Simulation summary

Compound; Symmetry; Case; Theory; Remark; Result
Ru-Pt-Ni compound Ru3Pt2Ni; P3m1; -; HISS; -; density of states within about 0.2 eV of the Fermi level 0.752 states/eV per atom
Ti4GaC2Se; P-6m2; (11-20) face, 4.7 Å thick layer; DFT-r2SCAN; -; density of states within about 0.2 eV of the Fermi level 0.674 states/eV per atom
TaMo3Se8; Pm; sheet, 1 layer; r²SCAN-L; -; density of states within about 0.2 eV of the Fermi level 0.384 states/eV per atom
Fe2Pd3Au; P4/mmm; (110) surface, 3.9 Å film; DFT (LDA); -; "density of states within about 0.2 eV of the Fermi level 0.985 states/eV per atom; spin polarisation near the Fermi level -66.99 %; largest spin moment on one atom 3.253 μB"
barium palladium indium germanide (BaPd2InGe); P4/nmm; (1 0 0) face, 9.0 Å thick layer; r²SCAN+D3(BJ)-ATM; doubtful; density of states within about 0.2 eV of the Fermi level 0.705 states/eV per atom
W-Pt compound WPt3; Pmmn; (0 0 1) face, 9.7 Å thick layer; DFT-PBEsol; -; density of states within about 0.2 eV of the Fermi level 0.704 states/eV per atom
CrRuIrGa; -; (110) film, about 10 Å thick; optB88-vdW; not the ground state; "density of states within about 0.2 eV of the Fermi level 0.923 states/eV per atom; spin polarisation near the Fermi level 47.04 %; largest spin moment on one atom 2.458 μB"
Cu-In compound CuIn3; P2_1/m; (1 1 0) face, 3.5 Å thick layer; optPBE-vdW; -; density of states within about 0.2 eV of the Fermi level 0.473 states/eV per atom
Cr-Rh compound CrRh4; I4/m; (1 1 0) face, 12.6 Å thick layer; rVV10; -; "density of states within about 0.2 eV of the Fermi level 1.334 states/eV per atom; spin polarisation near the Fermi level 14.40 %; largest spin moment on one atom 1.719 μB"
NiTeS; P3m1; 2D sheet, number of layers: 1; DFT-r2SCAN; -; density of states within about 0.2 eV of the Fermi level 0.504 states/eV per atom
Ba-Ag compound Ba2Ag; -; thin (100)-oriented layer, about 12 Å thick, with cadmium in place of the outermost silver; DFT-r2SCAN; -; density of states within about 0.2 eV of the Fermi level 1.094 states/eV per atom
Y-Au compound YAu4; C2/m; -; r²SCAN+SOC; -; density of states within about 0.2 eV of the Fermi level 0.270 states/eV per atom
Sc-Zr compound Sc4Zr; I4/m; (1 1 0) face, 10.1 Å thick layer; r²SCAN+SOC; -; density of states within about 0.2 eV of the Fermi level 1.450 states/eV per atom
V; -; thin (0001)-oriented layer, about 11 Å thick, with manganese in place of the outermost vanadium; BEEF-vdW; -; density of states within about 0.2 eV of the Fermi level 1.391 states/eV per atom
Pd-Ag compound Pd7Ag6; R-3m; (10-11) face, 13.3 Å thick layer; DFT-r2SCAN; -; density of states within about 0.2 eV of the Fermi level 0.639 states/eV per atom
Co-Pt-Cu compound Co4Pt2Cu; R-3m; -; DFT-r2SCAN; -; "density of states within about 0.2 eV of the Fermi level 0.786 states/eV per atom; spin polarisation near the Fermi level -64.28 %; largest spin moment on one atom 1.995 μB"
Ti-Ta compound Ti2Ta5; I4/mmm; (1 0 0) face, 8.2 Å thick layer; DFT-r2SCAN; -; density of states within about 0.2 eV of the Fermi level 1.114 states/eV per atom
Pt-Zn-Al compound Pt5Zn2Al; Pbam; (1 0 0) face, 8.1 Å thick layer; r²SCAN+SOC; -; density of states within about 0.2 eV of the Fermi level 0.482 states/eV per atom
hafnium tungsten silicide (Hf2WSi2); P4/mbm; (1 0 0) face, 13.2 Å thick layer; DFT-HSE06; -; density of states within about 0.2 eV of the Fermi level 0.510 states/eV per atom
ordered Ni2Ge0.5Si0.5; Pmn2_1; (1 0 0) face, 7.5 Å thick layer; DFT-r2SCAN; -; density of states within about 0.2 eV of the Fermi level 0.640 states/eV per atom
Ag-Cu compound Ag7Cu3; Amm2; (0 1 0) face, 4.0 Å thick layer; DFT-HSE06; -; density of states within about 0.2 eV of the Fermi level 0.289 states/eV per atom
L21 ZrCu2In; -; -; DFT-PBEsol; -; "density of states within about 0.2 eV of the Fermi level 0.330 states/eV per atom; mean Fermi velocity 6.900 10⁵ m/s"
Hf4GaSnN2; P-6m2; (11-20) surface, 4.8 Å film; DFT-PBEsol; -; density of states within about 0.2 eV of the Fermi level 0.619 states/eV per atom
calcium copper oxide (CaCuO2); Cmmm; -; v2-sregTM; -; density of states within about 0.2 eV of the Fermi level 0.220 states/eV per atom